Computed values

Crystal; Symmetry; Method; Magnetic moment [μ_B/atom]
ordered FeIn1.5Ga0.5Se4; C2; r²SCAN; 0.57